First-principles data

Crystal	Symmetry	Case	Theory	Remark	Result
wurtzite AlN	-	O_N-Li_Al complex, charge 0, spin 1/2, about Cs symmetry, nucleus: Li with 3 N at 1.92 to 2.35 Å and 1 O at 2.03 Å, part of the defect, 2.35 Å from the atom with the most spin	r2SCAN on HSE06 geometries	-	isotropic ⁷Li hyperfine coupling a -9.00 MHz; axial ⁷Li hyperfine coupling b (A∥ = a + 2b) 2.34 MHz; net spin on the atom (in its Voronoi cell) 0.021 electrons
beta-Ga2O3	C2/m	Li_i-Li_Ga complex, charge 0, spin 1/2, on the Ga site with 4 O at a mean 1.84 Å, about C1 symmetry, nucleus: Li with 4 O at 1.79 to 2.10 Å, 1 Li at 2.24 Å and 1 Ga at 2.54 Å, part of the defect, 1.9 Å from the atom with the most spin	HSE06 hybrid DFT	a lower, rearranged state exists	isotropic ⁷Li hyperfine coupling a -1.20 MHz; axial ⁷Li hyperfine coupling b (A∥ = a + 2b) 3.27 MHz; quadrupole coupling eQVzz/h of ⁷Li -0.28 MHz; field-gradient asymmetry η 0.60; net spin on the atom (in its Voronoi cell) 0.001 electrons